{"formula": "amorphous Si3N4, surface groups: 4.3 NH2/nm² + 4.3 NH/nm²", "case": "dimethylbis(methylcyclopentadienyl)hafnium adsorbed on a full inhibitor layer of acetylacetone (enol) (bound by Hacac + NH2* → C5H7O2* + NH3; 3.4 per nm²), surface cell area 1.16 nm²", "xc": "optB88-vdW//r2SCAN+rVV10", "remark": "not checked against measurements; one patch of a glass that a learned potential made; the slab has a lower form", "adsorption energy for molecular (undissociated) adsorption, negative if favourable [eV]": -0.98}
{"formula": "gaseous CoClBr", "case": "name: bromochlorocobalt", "xc": "ωB97M-V//ωB97X-D3(BJ)", "change in cation energy upon geometry optimization from the neutral structure [eV]": -0.04, "energy of the relaxed anion relative to the anion at the neutral geometry [eV]": -0.06}
{"formula": "acid dissociation [SrF(H2O)7]⁺ ⇌ [SrF(OH)(H2O)6] + H⁺ in water", "xc": "PBE0-D3(BJ)/SMD//B3LYP-D4 with no outer waters and a literature proton hydration energy", "remark": "the same calculation in ωB97M-V/SMD missed its lab check; the method's mean absolute error on like measurements is 4.1 log units", "pKa value at 25 °C": 18.2}
{"formula": "M-phase (P21/c) Hf0.5Zr0.5O2 (010) film with 6 layers of metal ions and vacuum on both sides", "case": "Hf and Zr occupying alternate planes, O adatoms in a peroxide configuration, 1 per side per 27 Å² surface cell", "xc": "r2SCAN on r2SCAN+rVV10 geometries", "remark": "not checked against measurements", "surface energy σ (mean of both faces, relative to the crystal and free O2 at 0 K) [J m⁻²]": 1.43, "energy above the monoclinic bulk (space group P21/c), with O2 referenced to the free molecule at 0 K [meV per cation]": 396.0, "ΔE per O added as peroxide (from bare film + O2, ΔE < 0 favourable) [eV]": -0.052, "absolute value of the vacuum-level discontinuity across the film [eV]": 0.01}
{"formula": "3C-SiC", "sg": "F-43m", "case": "Al at the C position (AlC), Q = +3 e, N_unpaired = 2, Al shifted off the lattice site (quasi-interstitial with adjacent vacancy), free-carrier scattering omitted, N_defect = 1 x 10^20 cm^-3", "xc": "r2SCAN + T-matrix and Boltzmann transport", "remark": "this method missed its lab check on dopants that give free carriers; leaves out scattering by the defect's spin or reorientation; may not be converged in the phonon mesh", "κ_lat at room temperature with the defects modeled as pure mass disorder [W m-1 K-1]": 431}
{"formula": "Sc in the Σ = 5 (210) symmetric tilt boundary of fcc Ir, tilt axis [001]", "case": "Ir-site substitution, solute areal density 6.05 nm⁻²", "xc": "r²SCAN", "shortest Sc–Ir interatomic distance [angstrom]": 2.83, "Bader charge of the Sc solute [e]": 1.70, "grain boundary expansion relative to the clean boundary, measured along the boundary normal [angstrom]": 0.26}
{"formula": "B at the coincidence interface between Cu(111) and bcc Ta(110)", "case": "Γ = 1/0.78 atoms/nm², 14:10 interface supercell, twisted by 10.2°, Ta lattice strained 3.1% and -2.7%", "xc": "PBEsol", "remark": "the same calculation in r2SCAN missed its lab check; an idealized interface, with no sites tried inside the Ta; the conductor would break within itself first", "ΔW_sep per solute atom (Rice-Wang), solute on the Ta fracture surface, negative for embrittlement [eV]": 0.13}
{"formula": "Ru", "sg": "Fm-3m", "case": "Ni substituting for Ru at the (111) coherent twin boundary", "xc": "r²SCAN", "remark": "this method missed its lab check", "Δγ per 1% of sites (dilute random solution estimate) [mJ/m²]": 4.7}
{"formula": "MFM capacitor of tetragonal (P4mm) PbTiO3 (001) with its Ru-terminated RuAl(001) top and bottom electrodes shorted", "case": "17-cation-layer film, PbO termination, CsCl-structured RuAl strained to the film lattice, abrupt monodomain model", "xc": "r2SCAN+rVV10", "remark": "not checked against measurements; the electrode is strained by up to 8.0%", "out-of-plane electric field Ez inside the film (negative if antiparallel to P) [MV/cm]": 0.6}
{"formula": "AlHI⁺ + H dissociation pathway of isolated AlH2I⁺", "xc": "ωB97M-V//ωB97X-D3(BJ)", "remark": "not checked against measurements", "dissociation energy D_0 [eV]": 1.15}
{"formula": "wurtzite AlN with B on 16.7% of the cation sites", "case": "(0001) film at +3% biaxial strain, one quasi-random Al40B8N48 cell, single domain", "xc": "r²SCAN", "remark": "the same calculation in r2SCAN+rVV10 missed its lab check", "effective piezoelectric coefficient d33,f of a clamped film along the film normal [pm/V]": 6.59}
{"formula": "isolated slab with 6 metal-atom layers built from bulk ferroelectric Pca21 Hf0.5Zr0.5O2 in the (100) orientation", "case": "polar axis c, Hf and Zr in alternate planes, 1×2 cell, bare, doped with 1 La for Hf and 1 interstitial H per 51 Å² cell, dopants in the middle layers", "xc": "r2SCAN+rVV10", "remark": "not checked against measurements; its sign can depend on which middle layer the dopants took", "dopant-induced change in the vacuum energy difference across the slab (surface with higher E_vac before doping minus the opposite surface) [eV]": -0.19}